crystal & symmetry & theory & result \\
\hline
Sc$_{2}$RhGa$_{5}$ & I4/mmm & r2SCAN & ε$_{2}$ at 3 eV excluding the intraband (Drude) term 15; ε$_{2}$ at 5 eV excluding the intraband (Drude) term 9.3 \\
Hf$_{3}$Ta$_{2}$Ge$_{3}$ & P6$_{3}$/mcm & r2SCAN & unscreened plasma frequency 2.69 eV; root mean square (RMS) electron velocity on the Fermi surface 3.12 ×10⁵ m/s; ρ$_{0λ}$ product 24.0 ×10⁻¹⁶ Ω m²; minimum unscreened plasma frequency 2.19 eV; largest intraband plasma frequency 3.49 eV; product of bulk resistivity and mean free path (ρ$_{0λ}$) along the optimal axis 16.9 ×10⁻¹⁶ Ω m² \\
Y$_{3}$PdIn$_{3}$Ge$_{2}$ & P$\bar{6}$2m & r2SCAN & EFG V$_{zz}$ (Y) -0.76 ×10²¹ V/m²; (V$_{xx}$ − V$_{yy}$)/V$_{zz}$ at the Y site 0.71; EFG V$_{zz}$ (Pd) -0.95 ×10²¹ V/m²; (V$_{xx}$ − V$_{yy}$)/V$_{zz}$ at the Pd site 0.00; Pd quadrupolar coupling constant C$_{Q}$ (absolute value) 15.2 MHz; maximum palladium nuclear quadrupole resonance (NQR) frequency 4.57 MHz \\
Y$_{3}$Ir$_{2}$PdAl$_{3}$ & P$\bar{6}$2m & r2SCAN & E$_{f}$ -0.93 eV atom⁻¹ \\
PrNdO$_{2}$Cl$_{2}$ & P4mm & r2SCAN & average partial charge on praseodymium by Bader partitioning 2.19 e; average partial charge on neodymium by Bader partitioning 2.18 e; average partial charge on oxygen by Bader partitioning -1.38 e; average partial charge on chlorine by Bader partitioning -0.80 e \\
La$_{3}$Ni$_{2}$RhPt$_{6}$ & R$\bar{3}$m & r2SCAN & closest Ni–Pt contact distance 2.56 Å; closest Rh–Pt contact distance 2.77 Å; closest La–Ni contact distance 3.13 Å; closest La–Pt contact distance 3.15 Å \\
Cs3Te2OF10 & I4/mmm & r2SCAN shifted to the HSE06 gap & n$_{o}$(589 nm) 1.55; refractive index at 589 nm for light polarized along c 2.91 \\
CaInGaSn & Pmmm & r2SCAN & EFG V$_{zz}$ (Ca) -0.45 ×10²¹ V/m²; (V$_{xx}$ − V$_{yy}$)/V$_{zz}$ at the Ca site 0.09; Ca quadrupolar coupling constant C$_{Q}$ (absolute value) 0.445 MHz; maximum calcium nuclear quadrupole resonance (NQR) frequency 0.095 MHz; EFG V$_{zz}$ (In) 4.28 ×10²¹ V/m²; (V$_{xx}$ − V$_{yy}$)/V$_{zz}$ at the In site 0.64 \\